Simulation summary

With r2SCAN meta-GGA, we obtain for Ba2ZnOsO6 [Fm-3m] a volume per atom of 13.2 A^3/atom.